Calculated properties

trigonal Na₃Sr(BO₃)₂ (P3̄m1, trigonal)
functional: r2SCAN meta-GGA
electronic density of states at the Fermi level N(EF): 0.34 per eV per atom